m-HfO2, V(O)–Ca(Hf), O site in a shell of 3 Hf, mean radius 2.08 Å, charge states +2 and +1 with net moments of 0 μB and 1 μB respectively, the +2 state being metastable by DD-r²SCAN (remark: may be a broken-symmetry spin state; one charge is never the lowest (negative U); the host also self-traps holes; from an extrapolated curve; such barriers missed their lab check, and real ones can be far lower) => height of the crossing point above the initial-state minimum in the configuration coordinate diagram, hole capture at q = +1 0.05 eV, Marcus hole-capture barrier, q = +1 0.06 eV
bare siloxane-reconstructed α-quartz SiO2(0001), etch step (*O)2SiF2 + HF(g) + H2O(g) → (*O)SiF3 + *OH + H2O(g) (HF breaking the Si-O back bond, with H2O as the proton's relay; once the site has reacted with 2 HF), 1.44 nm² supercell by r²SCAN+rVV10 (remark: charges from the smooth valence density) => transition-state Bader charge q of the reacting silicon atom 3.29 e, transition-state Bader charge q of the reacting fluorine atom -0.82 e